Calculated properties

PBEsol gives a single sulfur atom on the (100) face of platinum (remark: the same calculation in r2SCAN+rVV10 missed its lab check on barriers) a hopping diffusion barrier in the easiest direction of 1.024 eV.